Simulation summary

formula, theory, remark, thermochemical threshold energy at 0 K [eV]
dissociation of an isolated NiF(OH) molecule into Ni(OH) and F⁻ upon capture of a free electron, CCSD(T)//ωB97X-D3(BJ), not checked against measurements; spin-contaminated, 1.91
ion-pair production in the gas phase (e + Rh(SiH₃)(CO) → CO⁺ + Rh(SiH₃)⁻ + e), CCSD(T)//ωB97X-D3(BJ), not checked against measurements; some of this molecule's thresholds have a large triples correction, 14.69